{"formula": "Mn2RuAl2Ga", "sg": "I4mm", "xc": "DFT-PBEsol", "remark": "doubtful: the cell and its end members may not have kept one structure", "ΔH_mix relative to Mn2RuAl3 (P4/mmm) and Mn2RuGa3 (P4/mmm) [meV per atom]": -5.906}
{"formula": "Al3 Ga3 Mn4 Ru2", "sg": "I4/mmm", "xc": "DFT (r2SCAN)", "remark": "doubtful: the cell and its end members may not have kept one structure", "ΔH_mix relative to Mn2RuAl3 (P4/mmm) and Mn2RuGa3 (P4/mmm) [meV per atom]": 6.329}